Simulation summary

## clean Ru(0001), reaction Hf(NMe2)4 → Hf(NMe2)3* + NMe2* (Hf(NMe2)4 = tetrakis(dimethylamido)hafnium) at a full inhibitor layer of 1-octanethiol (bound by OctSH → C8H17S* + ½ H2; 5.7 per nm²), 1.57 nm² supercell, gas pressure 10 Pa
transition-state theory on optB88-vdW//r2SCAN+rVV10 results
remark: not checked against measurements; from a constrained structure, not a true saddle; the final products' energy is unknown; with estimated vibrations
lg(r_net / s⁻¹) per site, competing pathways excluded, T = 150 °C: -123.3
lg(r_net / s⁻¹) per site, competing pathways excluded, T = 250 °C: -101.1
lg(r_net / s⁻¹) per site, competing pathways excluded, T = 350 °C: -85.9